Task: estimate the G0W0@ωB97X-D3(BJ)//ωB97X-D3(BJ) result for gaseous IrCp(CO)(NCMe) (name: (acetonitrile)(carbonyl)(cyclopentadienyl)iridium) (remark: not checked against measurements).
Answer: binding energy of occupied level 25 (counted from the highest, with levels of like energy grouped) 33.7 eV

Q: What does G0W0@ωB97X-D3(BJ)//ωB97X-D3(BJ) give for gaseous Fe(acac)3 (name: tris(acetylacetonato)iron) (remark: not checked against measurements)?
A: The binding energy of occupied level 25 (counted from the highest, with levels of like energy grouped) is 14.7 eV, the binding energy of occupied level 26 (counted from the highest, with levels of like energy grouped) is 14.8 eV, the binding energy of occupied level 27 (counted from the highest, with levels of like energy grouped) is 14.8 eV, the binding energy of occupied level 28 (counted from the highest, with levels of like energy grouped) is 15.0 eV, the binding energy of occupied level 29 (counted from the highest, with levels of like energy grouped) is 15.1 eV and the binding energy of occupied level 30 (counted from the highest, with levels of like energy grouped) is 15.2 eV.

Q: What does G0W0@ωB97X-D3(BJ)//ωB97X-D3(BJ) give for gaseous RhCp(NMe3) (name: (cyclopentadienyl)(trimethylamine)rhodium) (remark: not checked against measurements)?
A: The binding energy of occupied level 25 (counted from the highest, with levels of like energy grouped) is 26.0 eV and the binding energy of occupied level 26 (counted from the highest, with levels of like energy grouped) is 29.4 eV.

Task: estimate the G0W0@ωB97X-D3(BJ)//ωB97X-D3(BJ) result for gaseous Ni(dmamp)2 (name: bis(1-dimethylamino-2-methyl-2-propoxo)nickel) (remark: not checked against measurements).
Answer: binding energy of occupied level 25 (counted from the highest, with levels of like energy grouped) 17.9 eV, binding energy of occupied level 26 (counted from the highest, with levels of like energy grouped) 20.0 eV, binding energy of occupied level 27 (counted from the highest, with levels of like energy grouped) 21.9 eV, binding energy of occupied level 28 (counted from the highest, with levels of like energy grouped) 22.5 eV, binding energy of occupied level 29 (counted from the highest, with levels of like energy grouped) 23.0 eV and binding energy of occupied level 30 (counted from the highest, with levels of like energy grouped) 23.9 eV